GGA-PBEsol run on tetragonal Co3Al2 (P4/mmm), (001) in-plane biaxial strain of +1% finished: density of states within about 0.2 eV of the Fermi level = 0.733 states/eV per atom, spin polarisation near the Fermi level = -34.95 %, largest spin moment on one atom = 1.776 μB, magnetocrystalline anisotropy (positive for an easy axis) = -0.011 meV/atom, magnetocrystalline anisotropy per volume (positive for an easy axis) = -0.161 MJ/m³, orbital moment of the most magnetic element = 0.028 μB
LDA (VWN) run on trigonal PdAu2In2 (P-3m1) finished: density of states within about 0.2 eV of the Fermi level = 0.376 states/eV per atom
r²SCAN run on orthorhombic zirconium monosilicide (Cmmm), keeping the NbSi lattice finished: density of states within about 0.2 eV of the Fermi level = 0.451 states/eV per atom, mean Fermi velocity = 4.975 10⁵ m/s
GGA-PBEsol run on Ir3Co4 (Immm), at 3 GPa finished: density of states within about 0.2 eV of the Fermi level = 1.292 states/eV per atom, spin polarisation near the Fermi level = -6.77 %, largest spin moment on one atom = 1.060 μB
GGA-PBEsol run on tetragonal La3Mg4Lu (P4/mmm), +2.25% biaxial strain in (001), no Poisson relaxation finished: density of states within about 0.2 eV of the Fermi level = 1.074 states/eV per atom, energy relative to the unstrained cell = 7.524 meV/atom, mean in-plane stress, positive in tension = 1.710 GPa
HSE run on IrPtNi2Al4 (I4mm), -1.5% uniaxial strain along [110] finished: density of states within about 0.2 eV of the Fermi level = 0.280 states/eV per atom
BEEF-vdW run on orthorhombic ordered Mg0.625Cd0.375 (Cmmm) finished: density of states within about 0.2 eV of the Fermi level = 0.373 states/eV per atom
GGA-PBEsol run on tetragonal Co5Cu4 (I4/mmm) finished: density of states within about 0.2 eV of the Fermi level = 1.054 states/eV per atom, spin polarisation near the Fermi level = -69.96 %, largest spin moment on one atom = 1.622 μB
r²SCAN+rVV10 run on trigonal Zr3Se2Te4 (P-3m1), (0001) in-plane biaxial strain of -0.75% finished: density of states within about 0.2 eV of the Fermi level = 0.251 states/eV per atom, energy relative to the unstrained cell = 1.098 meV/atom, mean in-plane stress, positive in tension = -0.713 GPa
r²SCAN run on FePt4Zn (P4/mmm) finished: density of states within about 0.2 eV of the Fermi level = 0.525 states/eV per atom, spin polarisation near the Fermi level = -32.91 %, shear modulus (Hill average) = 73.90 GPa, Young's modulus (Hill average) = 199.8 GPa, elastic constant C11 = 359.3 GPa, elastic constant C12 = 126.4 GPa
GGA-PBEsol run on orthorhombic TiNb6In (Amm2) finished: density of states within about 0.2 eV of the Fermi level = 0.926 states/eV per atom
HSE run on Zr5Si2C3 (R-3m) finished: density of states within about 0.2 eV of the Fermi level = 0.247 states/eV per atom
AM05 run on La3Cu2Zn4 (C2/m), +2.4% shear strain between [100] and [010] finished: density of states within about 0.2 eV of the Fermi level = 0.844 states/eV per atom
SG4 run on orthorhombic HfTa2C (Cmmm) finished: density of states within about 0.2 eV of the Fermi level = 0.476 states/eV per atom, mean Fermi velocity = 3.978 10⁵ m/s
HSE run on orthorhombic HfWTi2Si4 (Pmm2), P = 3 GPa finished: density of states within about 0.2 eV of the Fermi level = 0.350 states/eV per atom
DFT-LDA run on Cu3Au-type PtNi3, strained +1.2% in shear between [110] and [001] finished: density of states within about 0.2 eV of the Fermi level = 1.658 states/eV per atom, mean Fermi velocity = 2.531 10⁵ m/s, spin polarisation near the Fermi level = -55.58 %, largest spin moment on one atom = 0.626 μB, energy relative to the unstrained cell = 0.911 meV/atom, shear stress = 1.945 GPa